First-principles data

G0W0 from r²SCAN gives Na6LiSc14As7S14 [P-3] a G₀W₀ conduction-band complexity factor of 5, an electron effective mass m* from single-shot GW along the axis of smallest mass of 0.35 m₀, a G₀W₀ conduction-band effective mass in the heavy-mass direction of 0.71 m₀, an assured electron complexity factor (G0W0) of 5 and an assured electron density-of-states effective mass (G0W0) of 1.25 m₀.
G0W0 from r²SCAN gives TiSn5O12 [P-421m] a G₀W₀ conduction-band complexity factor of 1, an electron effective mass m* from single-shot GW along the axis of smallest mass of 0.24 m₀, a G₀W₀ conduction-band effective mass in the heavy-mass direction of 5.71 m₀, an assured electron complexity factor (G0W0) of 1 and an assured electron density-of-states effective mass (G0W0) of 0.35 m₀.
G0W0 from r²SCAN gives Sc2NaPS2 [R-3m] a G₀W₀ conduction-band complexity factor of 6, an electron effective mass m* from single-shot GW along the axis of smallest mass of 0.41 m₀, a G₀W₀ conduction-band effective mass in the heavy-mass direction of 2.09 m₀, an assured electron complexity factor (G0W0) of 6 and an assured electron density-of-states effective mass (G0W0) of 1.83 m₀.
G0W0 from r²SCAN gives NaNbS2 [P63/mmc] a G₀W₀ conduction-band complexity factor of 6.3, an electron effective mass m* from single-shot GW along the axis of smallest mass of 0.47 m₀, a G₀W₀ conduction-band effective mass in the heavy-mass direction of 0.85 m₀, an assured electron complexity factor (G0W0) of 6.3 and an assured electron density-of-states effective mass (G0W0) of 2.26 m₀.